Simulation summary

compound, system, theory, remark, E_seg vs. substitutional solute in bulk Cu (E_seg < 0: segregation favored) [eV]
Al at the Σ17 (410)[001] symmetric tilt grain boundary in fcc Cu, "substituting for Cu 1.9 Å from the boundary plane, one solute atom per 0.79 nm²", DFT (r2SCAN), this method missed its lab check, 0.04